Simulation summary

formula; case; functional; largest wavenumber from the one-atom partial Hessian (rest of the lattice frozen) [1/cm]; Einstein wavenumber along the intermediate principal axis (all other atoms fixed) [1/cm]; Einstein-oscillator wavenumber ν̃_E for one atom vibrating along its axis of smallest force constant in an otherwise rigid lattice [1/cm]
4H-SiC; N–N complex (N_i–N_C), 4H polytype, charge 0, Cs symmetry, atom: one of the defect's two N, with 1 N and 2 Si as neighbours; r²SCAN; 935; 916; 292